Calculated properties

crystal; symmetry; system; functional; remark; result
Pb3SnSe4; No. 2; neutral tin on the selenium site (next to 5 Pb and 1 Sn), 32-atom supercell; DFT-r2SCAN; -; "average outward displacement of the defect's nearest neighbors -0.008 Å; largest displacement magnitude among host-lattice atoms 0.184 Å"
Sr2Ga3(001); No. 63; 8.6 Å thick layer; r²SCAN+D3(BJ); -; electron work function 3.1 eV
filled β-Mn-type Mo3Ni2N; -; carbon dopant on a nitrogen site, 1-in-4 replacement; r²SCAN+rVV10; doubtful: the average over energy may be far from the value at the Fermi level itself, and can even change the other way; density of states N(E) averaged over approximately EF ± 0.4 eV 0.655 states/eV per atom
Zr2Ni3CuGa2; No. 156; lead dopant on a gallium site (next to 3 Cu and 3 Ni), 1-in-8 replacement; DFT-r2SCAN; -; "a 4.132 Å; unit-cell parameter c 8.040 Å; average distance from the impurity site to the 6 nearest atoms 2.598 Å; volume change per atom 1.935 %"